With r2SCAN, we obtain for a-Ga-Zn-O (Ga:Zn = 1:5) containing an H_i defect (charge: -1, H–Ga bond: 1.61 Å, H–Zn bond: 1.96 Å, nearest O to H: 2.46 Å) (remark: a learned potential made the glass; this method's wavenumbers just missed their lab check) a highest harmonic vibrational frequency of H of 1710 cm⁻¹ and a QB(H) of -0.45 e.
With r2SCAN, we obtain for hydrogen interstitial (H_i) in a-In-Ga-Zn-O with In:Ga:Zn = 3:1:1 (total charge -1, r(H–In)₁ = 1.89 Å, r(H–In)₂ = 2.20 Å, r(H···O) = 2.53 Å to the nearest O) (remark: a learned potential made the glass; this method's wavenumbers just missed their lab check) a highest harmonic vibrational frequency of H of 1275 cm⁻¹ and a QB(H) of -0.48 e.